First-principles data

rhombohedral ScAsO3 (R3m, rhombohedral); DFT (LDA); orientationally averaged electronic relative permittivity ε_r,∞: 4.185; directionally averaged long-wavelength refractive index: 2.046; birefringence (n_e − n_o): -0.142
orthorhombic MnFe2Ga3 (Cmmm, orthorhombic); hybrid DFT (HSE06); DOS near E_F (about ±0.4 eV): 0.266 states/eV per atom; maximum site-projected spin moment: 3.857 μB
hexagonal PtCu2Sn2 (P-6m2, hexagonal); hybrid DFT (HSE06); theoretical electronic band gap: 0.00 eV
cubic NbVRe2 (Fm-3m, cubic); DFT (r2SCAN); atomic volume: 15.0 Å^3/atom